Compound, Space group, Case, Theory, Remark, ¹⁷O principal hyperfine coupling constant (smallest in magnitude) [MHz], ¹⁷O HFC principal value Aii (second largest in magnitude) [MHz], Principal component of A(¹⁷O) with the largest absolute value [MHz], A_iso^core(¹⁷O) [MHz]
zircon-type ZrSiO₄, -, "F-F pair (F_{O}–F_{O}), charge +1, spin 1/2, about C2 symmetry, nucleus: O with 1 Si at 1.63 Å and 2 Zr at 2.14 to 2.25 Å, 4.28 Å from the atom with the most spin, mean of 2 alike", HSE, this charge is never the stable one, -0.88, -0.92, -1.34, -0.01
alpha-alumina, No. 167, "Ga-Ge pair (Ga_{Al}–Ge_{Al}), charge 0, spin 1/2, about C3 symmetry, nucleus: O with 4 Al at 1.84 to 1.99 Å, 4.19 Å from the atom with the most spin, mean of 3 alike", HSE, this charge is never the stable one, -4.89, -4.95, -7.34, 0.47
HfZrO4, Pc, "Ga on Hf's site next to a vacancy of O, polar orthorhombic phase, Hf and Zr in alternate (001) planes, charge -2, spin 1/2, on the O site with 2 Hf and 1 Zr at a mean 2.11 Å, about C1 symmetry, nucleus: O with 1 Hf at 2.02 Å, 1 Ga at 2.04 Å and 1 Zr at 2.15 Å, 4.19 Å from the atom with the most spin", HSE, -, -14.9, -15.4, -20.8, 0.85
B4 zinc oxide, -, "Cu-Ga pair (Cu_{Zn}–Ga_{Zn}), charge +1, spin 1/2, about C1 symmetry, nucleus: O with 1 Cu at 1.92 Å and 3 Zn at 1.95 to 2.00 Å, 1.92 Å from the atom with the most spin", HSE, -, -3.76, -4.39, -32.8, 7.38
HfO2, Pca21, "Zr on Hf's site next to interstitial O, charge +1, spin 1/2, about C1 symmetry, nucleus: O with 2 Hf at 2.04 to 2.15 Å and 1 Zr at 2.18 Å, 2.44 Å from the atom with the most spin", HSE, this charge is never the stable one; the electron may be partly the host's own, 2.29, 2.65, -20.2, 6.11
tetragonal strontium titanate, No. 140, "Ti-site Tc (Tc_{Ti}), charge +2, spin 1/2, about C1 symmetry, nucleus: O with 1 Ti at 1.96 Å, 1 Tc at 1.98 Å and 2 Sr at 2.73 to 2.75 Å, 1.98 Å from the atom with the most spin", HSE, some of the distortion may be the host's own, 6.22, 6.39, -17.6, 5.84
monoclinic gallium oxide, -, "Ga-site Fe (Fe_{Ga}), charge -1, spin 2, on the Ga site with 6 O at a mean 2.00 Å, about Cs symmetry, nucleus: O with 2 Ga at 1.81 Å and 1 Fe at 2.01 Å, 2.01 Å from the atom with the most spin", HSE, -, -11.6, -12.9, -15.8, 1.15
Si2N2O, Cmc21, "Sc on Si's site, charge 0, spin 1/2, about C1 symmetry, nucleus: O with 2 Si at 1.61 to 1.64 Å, 2.64 Å from the atom with the most spin", HSE, -, -8.54, -8.61, -22.6, 3.47
InGaZnO₄ (IGZO), No. 10, "W-vacancy pair (W_{In}–V_{Ga}), Ga and Zn ordered in rows, charge -1, spin 1/2, on the In site with 6 O at a mean 2.19 Å, about C1 symmetry, nucleus: O with 1 W at 1.98 Å, 1 Zn at 2.08 Å and 2 In at 2.22 to 2.23 Å, 1.98 Å from the atom with the most spin", HSE, sensitive to the k-mesh, 4.91, 5.08, -15.2, 3.29
monoclinic zirconia, -, "F-Ge pair (F_{O}–Ge_{Zr}), charge 0, spin 1/2, on the O site with 3 Zr at a mean 2.09 Å, about C1 symmetry, nucleus: O with 1 Ge at 1.89 Å and 3 Zr at 2.18 to 2.32 Å, 1.89 Å from the atom with the most spin", HSE, this charge is never the stable one, -23.9, -23.9, -46.3, 5.46
HfSiO₄ (hafnium silicate), No. 141, "Ti-H pair (Ti_{Hf}–Hᵢ), charge 0, spin 1/2, about C1 symmetry, nucleus: O with 1 Si at 1.62 Å, 1 Hf at 2.11 Å and 1 Ti at 2.17 Å, 2.17 Å from the atom with the most spin", HSE, -, 0.94, 2.47, 3.63, -0.65
α-quartz germanium dioxide, -, "F-vacancy pair (F_{O}–V_{O}), charge 0, spin 1/2, about C1 symmetry, nucleus: O with 2 Ge at 1.73 to 1.78 Å, 1.78 Å from the atom with the most spin, the higher in isotropic coupling's size of 2 such", HSE, this charge is never the stable one, -46.3, -46.7, -83.0, 9.15
c-indium oxide, -, "In-site Rh (Rh_{In}), charge +2, spin 1, on the In site with 6 O at a mean 2.18 Å, about Ci symmetry, nucleus: O with 1 Rh at 2.02 Å and 3 In at 2.22 to 2.28 Å, 2.02 Å from the atom with the most spin, mean of 2 alike", HSE, -, 0.88, 3.25, -4.81, 0.08
rutile SnO2, P42/mnm, "Ir on Sn's site, charge +2, spin 1/2, about D2h symmetry, nucleus: O with 3 Sn at 2.05 to 2.08 Å, 3.8 Å from the atom with the most spin, mean of 4 alike", HSE, -, -1.21, -1.81, -5.16, 0.92
rock-salt magnesium oxide, -, "F-Ti pair (F_{O}–Ti_{Mg}), charge 0, spin 3/2, about Cs symmetry, nucleus: O with 6 Mg at 2.09 to 2.14 Å, 4.58 Å from the atom with the most spin, mean of 2 alike", HSE, -, -1.60, -1.61, -2.13, 0.00
α-quartz SiO2, P3221, "interstitial Ir, charge +2, spin 1/2, about C1 symmetry, nucleus: O with 2 Si at 1.68 to 1.70 Å and 1 Ir at 2.19 Å, 2.19 Å from the atom with the most spin", HSE, -, -1.32, -1.91, -3.99, -0.10
zinc-blende gallium arsenide, No. 216, "O-H pair (O_{As}–Hᵢ), charge +1, spin 1/2, about Cs symmetry, nucleus: O with 1 H at 0.99 Å and 2 Ga at 2.02 to 2.03 Å, part of the defect, 3.24 Å from the atom with the most spin", HSE, this charge is never the stable one, -82.4, -82.5, -111, 6.04
rutile titanium dioxide, -, "Ti-site Cr (Cr_{Ti}), charge 0, spin 1, about C2 symmetry, nucleus: O with 2 Ti at 1.93 to 1.96 Å and 1 Cr at 1.94 Å, 1.94 Å from the atom with the most spin, mean of 2 alike", HSE, -, -1.14, 1.77, 6.25, -0.10
cubic yttrium oxide, -, "Ca-N pair (Ca_{Y}–N_{O}), charge -1, spin 1/2, on the Y site with 6 O at a mean 2.28 Å, about C1 symmetry, nucleus: O with 4 Y at 2.26 to 2.31 Å, 3.0 Å from the atom with the most spin", HSE, -, -5.48, -5.53, -19.9, 3.86
A-type lanthanum oxide, -, "Al-F pair (Al_{La}–F_{O}), charge 0, spin 1/2, on the O site with 6 La at a mean 2.73 Å, about C1 symmetry, nucleus: O with 4 La at 2.33 to 2.39 Å, 2.39 Å from the atom with the most spin", HSE, the cell is far too small for this state, 1.80, 1.99, -9.91, 2.73